crystal, space group, functional, result
K2SeS2, "Cmc2_1, no. 36", DFT (PBEsol), average Se nearest-neighbor distance 2.258 Å
Cs5AgSe2S, "Cm, no. 8", DFT (PBE), average Se nearest-neighbor distance 2.693 Å; average S nearest-neighbor distance 2.522 Å